First-principles data

PBEsol gives tetragonal CoPt2Pd in P4/mmm (same cell size and shape as CoPt2Ni) a calculated E_gap of 0.00 eV.
r2SCAN predicts that orthorhombic CeRu2CP in Cmcm has an average volume per atom of 15.0 Å³/atom.
MACE-MPA-0 (machine-learned potential) predicts that rhombohedral In3Ga4Sb4As3 in R3m (+3.6% isotropic strain within the (0001) plane) has a strain energy of 21.92 meV atom⁻¹ and a mean in-plane stress (negative in compression) of 3.173 GPa.
rev-vdW-DF2 gives trigonal SrAg2SeTe in P3m1 (-3% isotropic strain within the (10-10) plane) a strain energy of 10.33 meV atom⁻¹ and a mean in-plane stress (negative in compression) of -2.043 GPa.